First-principles data

## Sc₄Al₃N₇ in #8, neutral aluminum vacancy (V_Al) (site 3 of 3), 42-atom cell, chemical potentials of the pure elements
DFT-HSE06 results
remark: doubtful: it includes the strain energy of another functional's geometry
formation energy: 8.8 eV

## ordered KCaP₀.₅As₀.₅ in #99, neutral calcium vacancy (V_Ca), 24-atom cell, chemical potentials of the pure elements
DFT-PBEsol results
formation energy: 4.2 eV

## HfSSe, neutral sulfur vacancy (V_S) in a sheet, 36-atom cell, chemical potentials of the pure elements
SevenNet-0 (machine-learned potential) results
formation energy: 2.3 eV

## Ba₂AgCu₃As₄ in #115, neutral arsenic-on-copper antisite (As_Cu) (5-fold site), 30-atom cell, chemical potentials of the pure elements
DFT-PBEsol results
formation energy: 0.9 eV

## ordered Cd₀.₈₇₅Hg₀.₁₂₅Se₀.₈₇₅Te₀.₁₂₅ in #156, neutral mercury-on-selenium antisite (Hg_Se) (site 6 of 7), 48-atom cell, chemical potentials of the pure elements
DFT-r2SCAN results
remark: doubtful
formation energy: 3.5 eV

## FeCo₅Ni₁₂ in #65, neutral iron-on-cobalt antisite (Fe_Co) (site 2 of 3), 36-atom cell, chemical potentials of the pure elements
MACE-MPA-0 (machine-learned potential) results
formation energy: -0.2 eV

## Be₁₂W in #139, neutral tungsten vacancy (V_W), beryllium-rich, 52 atoms/cell
DFT (LDA) results
remark: doubtful: it includes the strain energy of another functional's geometry
formation energy: 1.8 eV

## zirconium tetraiodide in #15, neutral iodine vacancy (V_I) (site 3 of 4), zirconium-rich, 40 atoms/cell
rVV10 results
formation energy: 1.3 eV

## Y3Sc2In3N8 in Cm, neutral N vacancy (site 4 of 8), 32-atom cell, from the pure elements
r²SCAN+D3(BJ) results
formation energy: 2.9 eV

## CaCo₄P₂ in #136, neutral cobalt vacancy (V_Co), 28-atom cell, chemical potentials of the pure elements
SOGGA results
remark: doubtful: it includes the strain energy of another functional's geometry
formation energy: 2.1 eV

## Zr₆Al₂P in #189, neutral zirconium vacancy (V_Zr) (11-fold site), 27-atom cell, chemical potentials of the pure elements
DFT-r2SCAN results
formation energy: 3.2 eV

## Cs2Au2SnS4 in Fddd, neutral S vacancy, 36-atom cell, from the pure elements
DFT-r2SCAN results
formation energy: 1.6 eV

## LaYAuSi₃ in #69, neutral silicon self-interstitial (Siᵢ), 24-atom cell, chemical potentials of the pure elements
DFT-PBEsol results
formation energy: 2.1 eV

## SrCaMgPSb in Cmc21, neutral Mg vacancy, 30-atom cell, from the pure elements
PET-OMat-S+D3(BJ) (machine-learned potential) results
formation energy: 2.5 eV

## CaPtN in P42/mmc, neutral Ca vacancy, 24-atom cell, from the pure elements
OFR2 results
remark: doubtful: it includes the strain energy of another functional's geometry
formation energy: 3.8 eV

## VW₇ in #123, neutral interstitial hydrogen (Hᵢ), vanadium-rich, 32 atoms/cell
PET-OMAD-S (machine-learned potential) results
formation energy: 0.4 eV

## AgInSeO₅ in #15, neutral selenium vacancy (V_Se), 32-atom cell, chemical potentials of the pure elements
DFT-PBEsol results
remark: doubtful: two programs disagree under PBEsol
formation energy: 6.3 eV

## Sc₂Hf₃NbN₆ in #12, neutral scandium-on-hafnium antisite (Sc_Hf) (site 2 of 2), 36-atom cell, chemical potentials of the pure elements
PET-OMAD-S (machine-learned potential) results
formation energy: -0.5 eV

## SnGe11 in P-4m2, neutral Ge vacancy (site 4 of 6), 24-atom cell, Ge-rich
DFT-PBEsol results
formation energy: 2.4 eV

## YInAlN3 in P21, neutral Al vacancy, 36-atom cell, from the pure elements
r²SCAN+D3(BJ) results
formation energy: 9.8 eV

## TiMo in #59, neutral titanium-on-molybdenum antisite (Ti_Mo) (8-fold site), titanium-rich, 32 atoms/cell
SevenNet-l3i5 (machine-learned potential) results
formation energy: 0.1 eV

## Ta₄NiAl in #124, neutral tantalum vacancy (V_Ta), 24-atom cell, chemical potentials of the pure elements
rev-vdW-DF2 results
remark: doubtful: it includes the strain energy of another functional's geometry
formation energy: 3.6 eV

## Fe4NiGa2 in R-3m, neutral Ga vacancy, 28-atom cell, from the pure elements
PET-OMat-S (machine-learned potential) results
formation energy: 2.0 eV

## Hf₄NbCN₄ in #160, neutral hafnium vacancy (V_Hf) (site 1 of 4), 30-atom cell, chemical potentials of the pure elements
DFT-HSE06 results
remark: doubtful: it includes the strain energy of another functional's geometry
formation energy: 2.0 eV

## lanthanum aluminum germanide in #187, neutral interstitial carbon (Cᵢ), 24-atom cell, chemical potentials of the pure elements
rev-vdW-DF2 results
formation energy: 1.4 eV

## ordered Hf₁.₅Zr₀.₅Rh in #123, neutral zirconium-on-hafnium antisite (Zr_Hf) (13-fold site), 24-atom cell, chemical potentials of the pure elements
DFT-r2SCAN results
formation energy: 0.0 eV

## NbZn₂Ga in #123, neutral niobium vacancy (V_Nb), 32-atom cell, chemical potentials of the pure elements
DFT-PBEsol results
formation energy: 1.6 eV

## NbPd₉Al₂ in #123, neutral niobium vacancy (V_Nb), 48-atom cell, chemical potentials of the pure elements
PET-OMAD-S (machine-learned potential) results
remark: doubtful: the cells may differ in a second way, such as a distortion that only some of them made, so their differences needn't come from the stated change
formation energy: 2.9 eV

## CuHf₂Bi₃ in #115, neutral hafnium self-interstitial (Hfᵢ), 24-atom cell, chemical potentials of the pure elements
r²SCAN+SOC results
remark: doubtful: it includes the strain energy of another functional's geometry
formation energy: 1.4 eV

## ordered Cd₀.₅Hg₀.₂₅Zn₀.₂₅S in #25, neutral mercury-on-zinc antisite (Hg_Zn), 32-atom cell, chemical potentials of the pure elements
r²SCAN+SOC results
remark: doubtful: it includes the strain energy of another functional's geometry
formation energy: 1.4 eV

## Ta2Nb2VN5 in P-6m2, neutral V-on-Ta antisite, 40-atom cell, from the pure elements
SOGGA results
remark: doubtful: it includes the strain energy of another functional's geometry
formation energy: 0.3 eV

## NbIr₂Rh in #123, neutral interstitial carbon (Cᵢ), 32-atom cell, chemical potentials of the pure elements
vdW-DF-cx results
remark: doubtful: it includes the strain energy of another functional's geometry
formation energy: 1.3 eV